Calculated properties

| formula | functional | remark | migration barrier of the pair of substitutional Sn and a vacancy on Ru sites (along [1-100]) [eV] | migration barrier of the pair of substitutional Sn and a vacancy on Ru sites (along [11-2-3]) [eV] |
|---|---|---|---|---|
| Sn diffusion along the (11-22)[1-100] symmetric tilt grain boundary in hcp Ru | DFT-r2SCAN | this method missed its lab check | 2.23 | 1.83 |